Q: What does SOGGA give for ordered NaHf<sub>1.5</sub>Zr<sub>0.5</sub>N<sub>3</sub> (Cm, monoclinic) (remark: doubtful)?
A: The hole mass (harmonic mean over directions) is 0.453 m_e.

Q: What does r²SCAN give for Mg<sub>6</sub>Hf<sub>2</sub>ZrIn<sub>3</sub> (C2/m, monoclinic) (at 2 GPa)?
A: The density of states within about 0.4 eV of the Fermi level is 0.406 states/eV per atom.

Task: estimate the PET-OMat-S (machine-learned potential) result for MnTlAl2 (I4/mmm) (remark: not the ground state).
Answer: lowest optical phonon at the zone centre (negative if imaginary) 65.07 cm⁻¹

Task: estimate the SG4 result for In<sub>3</sub>Bi<sub>2</sub> (C2/m, monoclinic) (remark: doubtful: it relaxed to a cell whose proportions differ from the given one's by over 8%).
Answer: volume 31.0 Å³/atom